First-principles data

C12H22O6Zn (P-1, no. 2) was studied in r²SCAN+rVV10, where its m_e* (DOS) equals 4.3 mₑ, its N_C (300 K) equals 2.2e+20 per cm³, its energy separation to the next conduction band equals 0.03 eV, its effective mass of holes equals 15 mₑ, its density-of-states mass m_d* for holes equals 13 mₑ and its N_V (300 K) equals 1.2e+21 per cm³. C10H12O3 (P-1, no. 2) was studied in r²SCAN+rVV10, where its m_e* (DOS) equals 5.4 mₑ, its N_C (300 K) equals 3.1e+20 per cm³, its energy separation to the next conduction band equals 0.07 eV, its effective mass of holes equals 6.9 mₑ, its density-of-states mass m_d* for holes equals 7.3 mₑ and its N_V (300 K) equals 4.9e+20 per cm³. Cs2CdBr4 (Pnma) was studied in r²SCAN+rVV10, where its m_e* (DOS) equals 0.43 mₑ, its N_C (300 K) equals 7e+18 per cm³, its energy separation to the next conduction band equals 0.48 eV, its effective mass of holes equals 1.4 mₑ, its density-of-states mass m_d* for holes equals 3.0 mₑ and its N_V (300 K) equals 1.3e+20 per cm³. Within r²SCAN, PmTm3S6 (P2_1/m, no. 11) is found to have a m_e* (DOS) of 0.80 mₑ, a N_C (300 K) of 1.8e+19 per cm³, an energy separation to the next conduction band of 0.63 eV, an effective mass of holes of 0.73 mₑ, a density-of-states mass m_d* for holes of 1.0 mₑ and a N_V (300 K) of 2.5e+19 per cm³. Within r²SCAN+rVV10, Pm2GeI2 (P-3m1, no. 164) is found to have a m_e* (DOS) of 1.0 mₑ, a N_C (300 K) of 2.6e+19 per cm³, an energy separation to the next conduction band of 2.49 eV, an effective mass of holes of 1.0 mₑ, a density-of-states mass m_d* for holes of 2.0 mₑ and a N_V (300 K) of 6.9e+19 per cm³. Within r²SCAN+U+rVV10, Tl2PbMnCl6 (P-1) is found to have a m_e* (DOS) of 1.2 mₑ, a N_C (300 K) of 3.5e+19 per cm³, a separation between the lowest conduction band and the next one of the same spin of 0.01 eV, an effective mass of holes of 2.3 mₑ, a density-of-states mass m_d* for holes of 2.8 mₑ and a N_V (300 K) of 1.2e+20 per cm³. Within r²SCAN, Sr6La2Al5Ta3O24 (R-3m, no. 166) is found to have a m_e* (DOS) of 2.4 mₑ, a N_C (300 K) of 9.4e+19 per cm³, an energy separation to the next conduction band of 0.00 eV, an effective mass of holes of 2.8 mₑ, a density-of-states mass m_d* for holes of 3.2 mₑ and a N_V (300 K) of 1.4e+20 per cm³. Within r²SCAN, CsBC2F8 (P2_1/m, no. 11) is found to have a m_e* (DOS) of 1.1 mₑ, a N_C (300 K) of 3e+19 per cm³, an energy separation to the next conduction band of 0.47 eV, an effective mass of holes of 11 mₑ, a density-of-states mass m_d* for holes of 11 mₑ and a N_V (300 K) of 9.3e+20 per cm³. Within r²SCAN, SrBeAsH (P3m1) is found to have a m_e* (DOS) of 1.6 mₑ, a N_C (300 K) of 5.3e+19 per cm³, an energy separation to the next conduction band of 1.53 eV, an effective mass of holes of 0.82 mₑ, a density-of-states mass m_d* for holes of 1.1 mₑ and a N_V (300 K) of 3.1e+19 per cm³. C18H28Cl4N4O10S2Zn (P-1, no. 2) was studied in r²SCAN+rVV10, where its m_e* (DOS) equals 16 mₑ, its N_C (300 K) equals 1.6e+21 per cm³, its energy separation to the next conduction band equals 0.33 eV, its effective mass of holes equals 5.1 mₑ, its density-of-states mass m_d* for holes equals 6.7 mₑ and its N_V (300 K) equals 4.4e+20 per cm³. Within r²SCAN, SrLuCuSe2S (Cmcm, no. 63) is found to have a m_e* (DOS) of 0.56 mₑ, a N_C (300 K) of 1e+19 per cm³, an energy separation to the next conduction band of 0.52 eV, an effective mass of holes of 0.77 mₑ, a density-of-states mass m_d* for holes of 0.87 mₑ and a N_V (300 K) of 2e+19 per cm³. Within r²SCAN, LiBaPuO3 (P21/m) is found to have a m_e* (DOS) of 1.0 mₑ, a N_C (300 K) of 2.6e+19 per cm³, a separation between the lowest conduction band and the next one of the same spin of 0.24 eV, an effective mass of holes of 13 mₑ, a density-of-states mass m_d* for holes of 16 mₑ and a N_V (300 K) of 1.6e+21 per cm³. LiLaW2O8 (lithium lanthanum double tungstate) (P-1, no. 2) was studied in r²SCAN, where its m_e* (DOS) equals 9.0 mₑ, its N_C (300 K) equals 6.8e+20 per cm³, its energy separation to the next conduction band equals 0.25 eV, its effective mass of holes equals 7.0 mₑ, its density-of-states mass m_d* for holes equals 7.8 mₑ and its N_V (300 K) equals 5.5e+20 per cm³. Within r²SCAN, K9Eu3Si12O32F2 (P-1, no. 2) is found to have a m_e* (DOS) of 16 mₑ, a N_C (300 K) of 1.6e+21 per cm³, a separation between the lowest conduction band and the next one of the same spin of 0.05 eV, a separation between the spin-up and spin-down conduction band minima of 0.00 eV, a density-of-states mass m_d* for holes of 14 mₑ and a N_V (300 K) of 1.4e+21 per cm³. Cs3GeSe3 (C2/c, no. 15) was studied in r²SCAN+rVV10, where its m_e* (DOS) equals 1.3 mₑ, its N_C (300 K) equals 3.8e+19 per cm³, its energy separation to the next conduction band equals 0.00 eV, its effective mass of holes equals 1.9 mₑ, its density-of-states mass m_d* for holes equals 2.4 mₑ and its N_V (300 K) equals 9.4e+19 per cm³. Na2BiAsTe4 (P2/m, no. 10) was studied in r²SCAN+rVV10, where its m_e* (DOS) equals 0.19 mₑ, its N_C (300 K) equals 2.1e+18 per cm³, its energy separation to the next conduction band equals 0.70 eV, its effective mass of holes equals 0.81 mₑ, its density-of-states mass m_d* for holes equals 3.7 mₑ and its N_V (300 K) equals 1.8e+20 per cm³. Y6IrO12 (R-3) was studied in r²SCAN, where its m_e* (DOS) equals 14 mₑ, its N_C (300 K) equals 1.3e+21 per cm³, its separation between the lowest conduction band and the next one of the same spin equals 0.01 eV, its effective mass of holes equals 5.1 mₑ, its density-of-states mass m_d* for holes equals 4.7 mₑ and its N_V (300 K) equals 2.6e+20 per cm³. NaNpCl4 (Imma, no. 74) was studied in r²SCAN+rVV10, where its m_e* (DOS) equals 30 mₑ, its N_C (300 K) equals 4.1e+21 per cm³, its separation between the lowest conduction band and the next one of the same spin equals 0.00 eV, its density-of-states mass m_d* for holes equals 21 mₑ, its N_V (300 K) equals 2.5e+21 per cm³ and its E(VB) − E(VB−1) in the spin channel of the valence-band maximum equals 0.00 eV. NaY(CO3)F2 (Pnma) was studied in r²SCAN, where its m_e* (DOS) equals 7.0 mₑ, its N_C (300 K) equals 4.6e+20 per cm³, its energy separation to the next conduction band equals 0.00 eV, its effective mass of holes equals 4.9 mₑ, its density-of-states mass m_d* for holes equals 16 mₑ and its N_V (300 K) equals 1.6e+21 per cm³. SrBi2B4O10 (P-1, no. 2) was studied in r²SCAN, where its m_e* (DOS) equals 5.2 mₑ, its N_C (300 K) equals 2.9e+20 per cm³, its energy separation to the next conduction band equals 0.08 eV, its effective mass of holes equals 3.7 mₑ, its density-of-states mass m_d* for holes equals 7.0 mₑ and its N_V (300 K) equals 4.7e+20 per cm³. NH4BF4 (Pnma, no. 62) was studied in r²SCAN+rVV10, where its m_e* (DOS) equals 0.60 mₑ, its N_C (300 K) equals 1.2e+19 per cm³, its energy separation to the next conduction band equals 1.99 eV, its effective mass of holes equals 23 mₑ, its density-of-states mass m_d* for holes equals 17 mₑ and its N_V (300 K) equals 1.8e+21 per cm³. YInS3 (P2_1/m, no. 11) was studied in r²SCAN+rVV10, where its m_e* (DOS) equals 0.99 mₑ, its N_C (300 K) equals 2.5e+19 per cm³, its energy separation to the next conduction band equals 0.17 eV, its effective mass of holes equals 1.5 mₑ, its density-of-states mass m_d* for holes equals 1.9 mₑ and its N_V (300 K) equals 6.6e+19 per cm³. KSmF4 (Pnma) was studied in r²SCAN, where its m_e* (DOS) equals 0.71 mₑ, its N_C (300 K) equals 1.5e+19 per cm³, its energy separation to the next conduction band equals 0.02 eV, its effective mass of holes equals 18 mₑ, its density-of-states mass m_d* for holes equals 23 mₑ and its N_V (300 K) equals 2.8e+21 per cm³. C6H9ClN4O5 (P-1, no. 2) was studied in r²SCAN+rVV10, where its m_e* (DOS) equals 4.5 mₑ, its N_C (300 K) equals 2.4e+20 per cm³, its energy separation to the next conduction band equals 0.02 eV, its effective mass of holes equals 3.0 mₑ, its density-of-states mass m_d* for holes equals 4.4 mₑ and its N_V (300 K) equals 2.3e+20 per cm³. AgIn4AlTe8 (P-42m) was studied in r²SCAN+rVV10, where its m_e* (DOS) equals 0.19 mₑ, its N_C (300 K) equals 2e+18 per cm³, its energy separation to the next conduction band equals 0.00 eV, its effective mass of holes equals 0.98 mₑ, its density-of-states mass m_d* for holes equals 4.4 mₑ and its N_V (300 K) equals 2.3e+20 per cm³. Within r²SCAN+rVV10, C14H16CuN8O10 (P-1, no. 2) is found to have a m_e* (DOS) of 4.7 mₑ, a N_C (300 K) of 2.6e+20 per cm³, a separation between the lowest conduction band and the next one of the same spin of 0.65 eV, a separation between the spin-up and spin-down conduction band minima of 0.73 eV, an effective mass of holes of 4.5 mₑ and a density-of-states mass m_d* for holes of 4.4 mₑ. Within r²SCAN+rVV10, Rb2BiPuTe4 (P2/m, no. 10) is found to have a m_e* (DOS) of 7.9 mₑ, a N_C (300 K) of 5.5e+20 per cm³, a separation between the lowest conduction band and the next one of the same spin of 0.12 eV, an effective mass of holes of 0.66 mₑ, a density-of-states mass m_d* for holes of 2.3 mₑ and a N_V (300 K) of 8.5e+19 per cm³. Within r²SCAN+U, Ca2ScCrO6 (P2_1/c, no. 14) is found to have a m_e* (DOS) of 0.72 mₑ, a N_C (300 K) of 1.5e+19 per cm³, a separation between the lowest conduction band and the next one of the same spin of 0.06 eV, a separation between the spin-up and spin-down conduction band minima of 1.05 eV, an effective mass of holes of 3.2 mₑ and a density-of-states mass m_d* for holes of 2.4 mₑ. C5H11Cl3GaN (P-1) was studied in r²SCAN+rVV10, where its m_e* (DOS) equals 1.2 mₑ, its N_C (300 K) equals 3.2e+19 per cm³, its energy separation to the next conduction band equals 0.30 eV, its effective mass of holes equals 6.0 mₑ, its density-of-states mass m_d* for holes equals 9.0 mₑ and its N_V (300 K) equals 6.7e+20 per cm³. C11H10Cl4N2Pd (P-1, no. 2) was studied in r²SCAN+rVV10, where its m_e* (DOS) equals 6.8 mₑ, its N_C (300 K) equals 4.5e+20 per cm³, its energy separation to the next conduction band equals 0.02 eV, its effective mass of holes equals 8.1 mₑ, its density-of-states mass m_d* for holes equals 8.0 mₑ and its N_V (300 K) equals 5.7e+20 per cm³. Within r²SCAN+rVV10, Na2BaSnS4 (I-42m, no. 121) is found to have a m_e* (DOS) of 0.42 mₑ, a N_C (300 K) of 6.8e+18 per cm³, an energy separation to the next conduction band of 0.85 eV, an effective mass of holes of 1.5 mₑ, a density-of-states mass m_d* for holes of 1.6 mₑ and a N_V (300 K) of 5.3e+19 per cm³. TlNpBr5 (C2/c, no. 15) was studied in r²SCAN+rVV10, where its m_e* (DOS) equals 11 mₑ, its N_C (300 K) equals 9.2e+20 per cm³, its separation between the lowest conduction band and the next one of the same spin equals 0.01 eV, its effective mass of holes equals 2.9 mₑ, its density-of-states mass m_d* for holes equals 2.9 mₑ and its N_V (300 K) equals 1.2e+20 per cm³.